Calculated properties

a (101) superlattice of rutile TiO2 and SnO2, 1 and 3 cation planes in turn, stress-free; LDA (remark: not checked against measurements); formation energy from 0.25 rutile TiO2 and 0.75 rutile SnO2: 73.2 meV per formula unit